{"compound": "Ru(0001) surface with a monolayer of hydrogen adsorbed at fcc hollow sites", "system": "surface Ru atom (bonded to 3 H and 9 Ru, and to N of the adsorbate; 0.3 Å above the adsorbate-free surface's top heavy atom) beside intact adsorbed NO, 0.99 nm⁻² coverage", "method": "r2SCAN ΔSCF on r2SCAN+rVV10 geometries", "remark": "a bond of the surface opens", "core-level Ru 3d5/2 binding energy (from the Fermi level, calibrated to one measured line) [eV]": 280.06, "core-level Ru 3d5/2 binding-energy shift (relative to the substrate's own line) [eV]": 0.07, "initial-state part of the Ru 3d5/2 shift (relative to the substrate's own line) [eV]": -0.07, "final-state (screening) part of the Ru 3d5/2 shift (relative to the substrate's own line) [eV]": 0.14}